Calculated properties

1. tetragonal Pd5BiSe2 in I4/mmm: r2SCAN+rVV10 calculated band gap of the monolayer 0.00 eV